Crystal & Symmetry & System & Method & Remark & Surface formation energy [J m⁻²] \\
\hline
Li4NaNBr2 & R-3m & (11-20)-oriented surface, 3.8 Å thick film & LDA & doubtful: it includes the strain energy of another functional's geometry & 0.34 \\